RaB2S4 [P4/n], temperature: 300 by Boltzmann equation in r2SCAN+rVV10 -> lattice thermal conductivity (κxx + κyy + κzz)/3 at room temperature (r2SCAN, BTE) 6.51 W/m-K
monoclinic RbAgCdS2 [P2_1/c], temperature: 300 by Boltzmann equation in r2SCAN+rVV10 -> lattice thermal conductivity (κxx + κyy + κzz)/3 at room temperature (r2SCAN, BTE) 0.59 W/m-K, lattice thermal conductivity along the least conductive direction at room temperature (BTE, r2SCAN) 0.56 W/m-K, lattice thermal conductivity anisotropy ratio κ_max/κ_min at room temperature (BTE, r2SCAN) 1.10, mean phonon Γ/ω (r2SCAN+vdW, 300 K) 5.6 %, off-diagonal share of the phonon thermal conductivity at room temperature (r2SCAN including dispersion interactions) 33 %
rhombohedral Li2Zn3Mo4N8 [R-3m], temperature: 300 by Boltzmann equation in r2SCAN -> lattice thermal conductivity (κxx + κyy + κzz)/3 at room temperature (r2SCAN, BTE) 12.63 W/m-K, lattice thermal conductivity along the least conductive direction at room temperature (BTE, r2SCAN) 1.61 W/m-K, lattice thermal conductivity anisotropy ratio κ_max/κ_min at room temperature (BTE, r2SCAN) 11.28, mean relative spectral width of the phonon modes at room temperature from Boltzmann transport theory at the r²SCAN level 1.2 %, off-diagonal share of the lattice thermal conductivity at room temperature from r2SCAN Boltzmann transport 3 %
rhombohedral Y2MgCBr4 [R-3m], temperature: 300 by Boltzmann equation in r2SCAN+rVV10 -> lattice thermal conductivity (κxx + κyy + κzz)/3 at room temperature (r2SCAN, BTE) 5.13 W/m-K, lattice thermal conductivity along the least conductive direction at room temperature (BTE, r2SCAN) 0.57 W/m-K, lattice thermal conductivity anisotropy κ_max/κ_min at room temperature (dispersion-corrected r2SCAN) 13.0
trigonal PtGa4Ge3Te6 [P-3m1], temperature: 300 by Boltzmann equation in r2SCAN+rVV10 -> lattice thermal conductivity (κxx + κyy + κzz)/3 at room temperature (r2SCAN, BTE) 11.10 W/m-K, mean phonon Γ/ω (r2SCAN+vdW, 300 K) 0.5 %, off-diagonal share of the lattice thermal conductivity at room temperature from r2SCAN Boltzmann transport 1 %
orthorhombic ZnCrO4 [Cmcm], temperature: 300 by Boltzmann equation in r2SCAN -> lattice thermal conductivity (κxx + κyy + κzz)/3 at room temperature (r2SCAN, BTE) 4.65 W/m-K
orthorhombic Ge2ON2 [Pbcn], temperature: 300 by Boltzmann equation in r2SCAN -> lattice thermal conductivity (κxx + κyy + κzz)/3 at room temperature (r2SCAN, BTE) 20.90 W/m-K
monoclinic Ba3TeO6 [P2_1/c], temperature: 300 by Boltzmann equation in r2SCAN -> lattice thermal conductivity (κxx + κyy + κzz)/3 at room temperature (r2SCAN, BTE) 0.65 W/m-K, lattice thermal conductivity along the least conductive direction at room temperature (BTE, r2SCAN) 0.57 W/m-K, lattice thermal conductivity anisotropy ratio κ_max/κ_min at room temperature (BTE, r2SCAN) 1.27, mean fractional phonon linewidth ⟨Γ/ω⟩ at room temperature from r²SCAN 7.2 %, wave-like tunneling fraction of the lattice thermal conductivity at room temperature calculated with r2SCAN 62 %